Relaxed structures from a DFT study of Zn at the coincidence interface of Rh(111) with O-terminated α-quartz SiO2(0001)

They can include metastable forms and reference structures, such as a clean host or a free molecule. Learned potentials proposed many of the starting structures, and made any amorphous part.

A periodic cell (O48Rh91Si20Zn), relaxed in r2SCAN with the first 25 atoms held:
160
Lattice="9.4058 2.3273 0 -6.7184 6.982 0 1.2485 0.1723 25.9086" pbc="T T T"
Si 6.759 2.801 22.11
Si -1.368 5.138 22.058
Si 3.538 5.823 22.062
Si 2.086 1.313 22.208
O 3.373 4.377 22.746
O -1.417 3.805 22.944
O 6.399 4.162 22.872
O -1.533 6.417 23.088
O -4.511 6.906 23.083
O 6.554 1.607 23.213
O 1.36 2.375 23.244
O 3.611 6.901 23.314
Rh -2.983 6.443 24.559
Rh 3.714 4.147 24.734
Rh -0.254 1.803 24.829
Rh 5.121 1.808 24.815
Rh 1.062 4.144 24.845
Rh 6.403 4.155 24.824
Rh -0.327 6.392 24.82
Rh 5.032 6.444 24.834
Rh 1.053 8.769 24.837
Rh 3.719 8.832 24.817
Rh 2.431 1.874 24.937
Rh -1.655 4.065 24.865
Rh 2.333 6.461 24.858
Rh 2.511 0.866 1.044
Rh 3.828 3.197 1.036
Rh 6.522 3.206 1.038
Rh -0.215 5.513 1.03
Rh 5.144 5.523 1.048
Rh 1.157 7.861 1.048
Rh -0.189 0.848 1.102
Rh -1.559 3.195 1.106
Rh 1.159 3.202 1.112
Rh -2.917 5.518 1.054
Rh 2.481 5.514 1.113
Rh -1.543 7.832 1.117
Rh 3.848 7.853 1.061
Rh 7.865 2.389 3.241
Rh -4.233 4.735 3.243
Rh -0.197 2.396 3.266
Rh 2.493 2.397 3.259
Rh 5.185 2.392 3.275
Rh -1.552 4.714 3.279
Rh 1.143 4.731 3.271
Rh 3.835 4.719 3.256
Rh 6.522 4.715 3.269
Rh -2.874 7.049 3.288
Rh -0.201 7.043 3.252
Rh 2.49 7.046 3.29
Rh -5.567 7.05 3.256
Rh 1.151 1.62 5.463
Rh 3.832 1.617 5.474
Rh 6.524 1.622 5.459
Rh -2.889 3.938 5.461
Rh -0.194 3.943 5.458
Rh 2.493 3.941 5.465
Rh 5.176 3.943 5.458
Rh 7.871 3.938 5.458
Rh -4.229 6.274 5.467
Rh -1.536 6.268 5.46
Rh 1.161 6.277 5.462
Rh 3.836 6.27 5.468
Rh 2.499 8.601 5.464
Rh -2.874 5.483 7.649
Rh -0.176 5.5 7.625
Rh 5.182 5.496 7.639
Rh -0.196 0.839 7.656
Rh 2.482 0.841 7.679
Rh -1.523 3.16 7.664
Rh 1.148 3.169 7.677
Rh 3.831 3.168 7.666
Rh 6.531 3.162 7.669
Rh 2.493 5.481 7.694
Rh -1.533 7.821 7.652
Rh 1.166 7.823 7.653
Rh 3.832 7.816 7.683
Rh 5.168 2.393 9.811
Rh -1.51 4.654 9.825
Rh 6.506 4.683 9.844
Rh -2.892 7.032 9.791
Rh -0.167 7.047 9.775
Rh 5.187 7.033 9.819
Rh -0.19 2.359 9.866
Rh 2.473 2.369 9.928
Rh 7.865 2.372 9.891
Rh 1.179 4.706 9.897
Rh 3.805 4.706 9.862
Rh -5.561 7.018 9.859
Rh 2.505 7.029 9.946
Rh -1.526 6.237 11.812
Rh 3.866 1.562 11.95
Rh -2.835 3.95 11.942
Rh 6.495 1.647 12
Rh 5.162 3.939 11.964
Rh -0.164 3.954 12.026
Rh 7.83 3.985 12.026
Rh 3.892 6.319 12.039
Rh 1.106 6.365 12.044
Rh 2.485 8.591 12.049
Rh 1.156 1.513 12.056
Rh -4.153 6.263 12.061
Rh 2.483 3.979 12.24
O 9.797 2.525 13.741
O 5.521 5.976 13.651
O 4.997 1.447 13.827
O 3.909 3.78 13.752
O 1.122 4.011 13.809
O 7.885 4.333 13.991
O 0.253 6.47 14.074
O -3.715 6.198 14.178
Zn -1.705 6.58 14.339
Si 4.337 2.608 14.784
Si 8.883 3.374 14.806
Si -3.625 4.712 14.838
Si 1.101 5.307 14.819
O 2.542 5.907 15.246
O -2.074 4.882 15.47
O 3.181 1.88 15.648
O 0.558 1.842 15.709
O 8.029 2.428 15.829
O 5.48 3.159 15.771
O 4.928 6.539 16.102
O 0.386 4.897 16.22
Si 1.883 1.582 16.572
Si 3.448 6.09 16.573
Si 6.66 2.523 16.676
Si -1.1 4.675 16.787
O -0.491 8.011 17.134
O -4.858 7.059 17.184
O -1.285 3.198 17.347
O 3.444 4.705 17.398
O 2.966 7.275 17.557
O 1.906 2.593 17.822
O -1.465 5.773 17.915
O 6.769 3.424 18.009
Si 3.753 8.491 18.29
Si 2.6 3.869 18.501
Si -0.953 7.216 18.472
Si 7.329 4.823 18.568
O 9.306 2.332 19.041
O 6.146 5.801 19.007
O 1.421 4.756 19.137
O -2.167 7.978 19.218
O 4.802 7.969 19.395
O 0.283 7.051 19.502
O 3.601 3.406 19.669
O -1.077 2.272 19.815
Si 5.696 6.856 20.14
Si 4.36 2.158 20.347
Si 9.113 3.28 20.332
Si 1.046 5.844 20.267
O 5.819 2.627 20.814
O 1.178 1.278 20.882
O -2.467 5.251 20.872
O 2.365 6.325 21.051
O 4.896 6.013 21.234
O 0.079 5.198 21.364
O 8.278 2.639 21.552
O 3.564 1.637 21.651

A slab (O48Rh91Si20Zn, net moment 1.2 μB), relaxed in r2SCAN with the first 25 atoms held:
160
Lattice="9.4058 2.3273 0 -6.7184 6.982 0 0 0 39.36" pbc="T T F"
Si 6.759 2.801 15.211
Si -1.368 5.138 15.159
Si 3.538 5.823 15.162
Si 2.086 1.313 15.308
O 3.373 4.377 15.846
O -1.417 3.805 16.044
O 6.399 4.162 15.973
O -1.533 6.417 16.189
O -4.511 6.906 16.183
O 1.36 2.375 16.344
O -0.164 8.589 16.314
O 3.611 6.901 16.414
Rh -2.983 6.443 17.659
Rh 3.714 4.147 17.835
Rh -0.254 1.803 17.93
Rh 5.121 1.808 17.916
Rh 1.062 4.144 17.946
Rh 6.403 4.155 17.924
Rh -0.327 6.392 17.92
Rh 5.032 6.444 17.935
Rh -5.687 6.505 17.917
Rh 1.053 8.769 17.938
Rh 2.431 1.874 18.037
Rh -1.655 4.065 17.965
Rh 2.333 6.461 17.959
O -1.007 1.522 6.525
O 3.761 2.565 6.522
O -4.147 4.895 6.54
O 0.38 6.107 6.499
O 3.199 3.739 7.467
O -4.701 6.044 7.519
O -0.064 7.269 7.523
O -1.517 2.645 7.559
Si 0.859 6.035 8.043
Si -0.591 1.414 8.086
Si 4.126 2.56 8.099
Si -3.802 4.829 8.12
O 2.368 6.276 8.491
O 0.897 1.686 8.586
O 5.585 2.908 8.636
O -2.351 5.137 8.696
O 3.456 1.51 9.123
O 8.156 2.642 9.066
O 0.23 5.002 9.106
O 4.898 6.104 9.117
Si 1.97 1.363 9.743
Si 6.691 2.545 9.748
Si 3.395 5.959 9.691
Si -1.22 4.814 9.791
O 3.217 4.478 10.315
O -4.935 6.85 10.319
O -0.268 8.047 10.334
O -1.295 3.298 10.351
O 3.126 7.01 10.893
O 1.785 2.401 10.975
O 6.607 3.579 10.986
O -1.406 5.822 11.043
Si -5.677 6.042 11.511
Si -2.098 2.58 11.568
Si 2.478 3.737 11.56
Si -0.883 7.244 11.598
O -3.243 3.576 12.083
O 1.358 4.685 12.22
O 2.532 9.227 12.166
O -2.122 8.009 12.3
O 3.555 3.381 12.708
O -4.617 5.714 12.671
O 0.302 7.035 12.678
O -1.086 2.246 12.79
Si -3.703 4.544 13.283
Si -0.312 0.957 13.398
Si 4.353 2.175 13.425
Si 1.046 5.783 13.367
O 5.796 2.666 13.923
O 1.147 1.295 13.987
O -2.453 5.268 13.987
O 2.383 6.27 14.119
O 4.921 5.984 14.359
O 0.096 5.159 14.495
O 8.266 2.674 14.641
O 3.553 1.639 14.726
Rh 5.074 3.373 20.045
Rh 7.77 3.383 20.047
Rh 1.03 5.691 20.044
Rh 1.056 1.028 20.119
Rh 3.757 1.04 20.054
Rh -3.015 3.374 20.058
Rh -0.313 3.374 20.117
Rh 2.404 3.379 20.122
Rh -4.315 5.701 20.071
Rh -1.672 5.696 20.06
Rh 3.727 5.69 20.123
Rh -0.295 8.009 20.127
Rh 2.404 8.038 20.059
Rh -1.639 2.572 22.277
Rh 1.047 2.578 22.29
Rh 3.737 2.573 22.259
Rh 6.426 2.576 22.284
Rh 9.105 2.571 22.259
Rh -2.987 4.916 22.253
Rh -0.307 4.899 22.29
Rh 2.388 4.909 22.283
Rh 5.078 4.901 22.267
Rh -4.327 7.229 22.269
Rh -1.629 7.231 22.293
Rh 1.042 7.225 22.275
Rh 3.732 7.228 22.298
Rh -0.297 1.8 24.475
Rh 2.397 1.798 24.477
Rh 5.077 1.799 24.478
Rh -1.65 4.13 24.472
Rh 1.044 4.13 24.478
Rh 3.736 4.122 24.466
Rh 6.419 4.129 24.468
Rh -5.671 6.455 24.474
Rh -2.985 6.454 24.47
Rh -0.299 6.453 24.483
Rh 2.392 6.457 24.476
Rh 5.077 6.454 24.474
Rh 1.044 8.783 24.475
Rh 1.042 1.032 26.673
Rh 3.732 1.025 26.676
Rh -0.296 3.35 26.684
Rh -2.982 3.352 26.667
Rh 2.384 3.36 26.672
Rh 5.074 3.353 26.674
Rh 7.766 3.355 26.676
Rh -4.329 5.679 26.68
Rh -1.635 5.679 26.681
Rh 1.046 5.687 26.676
Rh 3.735 5.681 26.686
Rh -0.295 8.013 26.693
Rh 2.396 8.015 26.671
Rh -1.643 2.585 28.864
Rh 1.054 2.577 28.864
Rh 3.736 2.573 28.853
Rh 6.418 2.579 28.862
Rh 9.104 2.578 28.859
Rh -2.981 4.909 28.853
Rh -0.298 4.91 28.86
Rh 2.391 4.907 28.854
Rh 5.081 4.905 28.855
Rh -4.323 7.233 28.855
Rh -1.642 7.234 28.88
Rh 1.044 7.235 28.857
Rh 3.735 7.235 28.859
Rh -0.296 1.803 31.011
Rh 2.379 1.805 31.011
Rh 5.073 1.865 31.03
Rh -1.64 4.123 31.014
Rh 1.051 4.125 31.01
Rh 3.728 4.136 31.008
Rh 6.425 4.138 31.012
Rh -3.035 6.426 31.029
Rh -0.243 6.429 31.031
Rh -5.681 6.457 31.009
Rh 2.397 6.461 31.009
Rh 5.074 6.451 31.009
Rh 1.053 8.794 31.013
Zn -1.636 7.237 32.931
